The (0001) surface of Pd3S4 in R-3m (slab: large) was studied in r2SCAN, where its DFT-r2SCAN OOH adsorption energy equals 4.238 eV.